When MnFe3B4 in Pm is calculated with DFT-PBE, the density ρ is 6.85 g/cm³, the energy relative to competing phases is 1 meV atom⁻¹, the cohesion energy is 5.86 eV per atom and the density of states at the Fermi energy is 0.58 per eV per atom. When Rb2NaFe3O6 in I212121 is calculated with DFT (r2SCAN), the density ρ is 3.99 g/cm³, the energy relative to competing phases is 44 meV atom⁻¹ and the cohesion energy is 4.55 eV per atom. We ran hybrid DFT (HSE06) on Sr6Lu17AgO32 in Pm and found that its calculated minimum direct band gap is 4.71 eV and its density ρ is 8.82 g/cm³. When NaBe2(BO3)F2 in R32 is calculated with r2SCAN+rVV10, the modulus of rigidity (G) is 47 GPa and the Young's modulus is 112 GPa. We ran DFT-PBE on RhPd3Pt4 in I4/mmm and found that its net magnetic moment μ is 0.00 μB per atom. We ran r2SCAN+U on CuFeF6 in P21/c and found that its calculated E_gap is 1.79 eV. When Na3RhF6 in C2/m is calculated with DFT (r2SCAN), the formation energy is -2.53 eV per atom. When TlPaWO6 in Ima2 (temperature: 1200) is calculated with PET-MAD corrected by r2SCAN, the mean αL (300–1200 K) from MD with a DFT-corrected interatomic potential is 7.4 ×10⁻⁶ K⁻¹ and the magnitude of the mean CLTE, 300 K to 1200 K is 7.4 ×10⁻⁶ K⁻¹.